Calculated properties

baddeleyite (ZrO2), manganese-for-zirconium substitution, charge 0, spin 3/2, about C1 symmetry, nucleus: Zr with 7 O at 2.04 to 2.26 Å, 3.12 Å from the atom with the most spin by DFT-HSE06 (remark: hardly checked against measurements for such a metal; the isotropic part lacks core polarization) -> ⁹¹Zr anisotropic hyperfine coupling constant b (A∥ = a + 2b) -0.68 MHz
HfZrO4 in Pc, complex formed by an aluminum-for-zirconium substitution and a tungsten-for-hafnium substitution, polar orthorhombic phase, Hf and Zr in alternate (001) planes, charge +2, spin 1/2, about C1 symmetry, nucleus: Zr with 7 O at 2.06 to 2.30 Å, 3.64 Å from the atom with the most spin by DFT-HSE06 (remark: the isotropic part lacks core polarization) -> ⁹¹Zr anisotropic hyperfine coupling constant b (A∥ = a + 2b) -0.25 MHz